As measured, BN (hexagonal, P63/mmc) has a band gap of 5.95 eV (single crystal, direct, estimated from experiment). According to hybrid DFT (HSE06), boron nitride (Amm2, No. 38) has a calculated band-gap energy of 2.91 eV. At the DFT (r2SCAN) level, Na3Mn2P3 (P21/c, No. 14) shows a heat of formation of -0.65 eV atom⁻¹. According to DFT (r2SCAN), the (11-20) facet of Li6Ni2CuN3 (P-31m, No. 162) has a WF of 2.29 eV. According to DFT (r2SCAN), W3MnRh4 (Pmm2) has a maximum local moment m_max of 3.66 μB, a μ_0M_s of 0.00 T, a spin polarization ratio at the Fermi energy (absolute value) of 0.00 % and an energy of the lowest non-ferromagnetic order relative to the ferromagnetic state of -184 meV per magnetic atom. At the hybrid DFT (HSE06) level, SrLa2Al2SiO9 (I4/mmm, No. 139) shows a cell volume per atom of 10.5 A^3/atom. At the DFT (r2SCAN) level, La2Fe3Ga14 (I4mm, No. 107) shows a net magnetic moment μ of 0.00 μB/atom. According to LAK, SrMgZnP2 (P3m1, No. 156) has a ρ_calc of 3.58 g/cm^3 and an energy above the convex hull of competing phases of -3 meV per atom. At the DFT (r2SCAN) level, LaMgNiN3 (P4/nmm) shows a cell volume per atom of 13.4 A^3/atom. At the hybrid DFT (HSE06) level, Ir(OH)3 (P212121, No. 19) shows a calculated band-gap energy of 3.68 eV. According to DFT (r2SCAN), MoMn3Al2C2 (P3m1) has a ρ_calc of 5.96 g/cm^3, an energy above the convex hull of competing phases of 37 meV per atom, a cohesive energy of 4.90 eV atom⁻¹ and a total DOS at the Fermi energy of 0.37 per eV per atom. At the DFT (r2SCAN) level, TaRh3Ge3 (Pnma) shows a heat of formation of -0.52 eV atom⁻¹. According to DFT (r2SCAN), SnSi3 (C2, No. 5) has a heat of formation of 0.06 eV atom⁻¹. At the DFT (r2SCAN) level, ScSiO3 (C2/c) shows a ρ_calc of 3.42 g/cm^3, an energy above the convex hull of competing phases of 170 meV per atom and a cohesive energy of 6.59 eV atom⁻¹. At the DFT (r2SCAN) level, NaMgAs (P4/nmm) shows a G-modulus of 23 GPa and a Young's modulus E of 56 GPa. According to DFT (r2SCAN), the (3-1-21) facet of Fe3RhSi4 (R3, No. 146) has a surface formation energy of 1.95 J/m^2. According to r2SCAN+rVV10, GeTeS (I4/mmm, No. 139) has a cell volume per atom of 27.2 A^3/atom. At the HSE06+D3 level, Sc2TiSb2S8 (C2/m, No. 12) shows a heat of formation of -1.25 eV atom⁻¹. According to DFT (r2SCAN), the (101) facet of KNa2Sb (Pmmn, No. 59) has a surface formation energy of 0.23 J/m^2. According to r2SCAN+rVV10, RhIrS3 (P21/c, No. 14) has a net magnetic moment μ of 0.00 μB/atom. According to DFT (r2SCAN), Zr2Co2Cd (P4/mbm, No. 127) has a maximum local moment m_max of 1.35 μB, a μ_0M_s of 0.00 T and a spin polarization ratio at the Fermi energy (absolute value) of 0.00 %. According to DFT (r2SCAN), Na5PI2 (R-3m) has a G-modulus of 10 GPa and a Young's modulus E of 25 GPa. At the DFT (r2SCAN) level, RbSr2AsI2 (C2/m) shows a calculated band-gap energy of 2.13 eV. According to r2SCAN+rVV10, Sr2HgSn (Fm-3m, No. 225) has a G-modulus of 27 GPa and a Young's modulus E of 64 GPa. At the r2SCAN+U level, the point defect Li_{i} in nickel phosphate (R-3m, No. 166) shows a relaxation volume of one Li interstitial of 4.5 Å3 and a change in total magnetic moment of the cell on adding one Li atom of 0.00 μB.